Simulation summary

Q: What does rev-vdW-DF2 give for Sc(acac)3 adsorbed on Al/Sc-terminated Al3Sc(111) precovered with 6.9 H per nm² (2.03 nm² cell, acac: acetylacetonate) (remark: the search may have missed a lower arrangement of the layer)?
A: The longest intra-adsorbate Sc-O bond length is 2.26 Å and the longest intra-adsorbate C-O bond length is 1.49 Å.